Ga8Te5SeS2 (Pm); N12 (remark: doubtful: it includes the strain energy of another functional's geometry); energy of mixing from Ga8Te5Se3 and Ga8Te5S3 in the Pm structure: 1.277 meV/atom